Calculated properties

Compound	Symmetry	System	Method	Remark	Vertical emission energy if radiative (hole capture at charge -1) [eV]	Vertical photoionization energy (hole release from charge 0) [eV]
monoclinic ZrO2	P21/c	N on O's site, on the O site with 3 Zr neighbours at a mean 2.09 Å, net spin 1 μB at charge 0 and 0 μB at charge -1, in a metastable form at charge -1	DD-r²SCAN	one charge is never the lowest (negative U); the host also self-traps holes; such values missed their lab check	1.32	3.70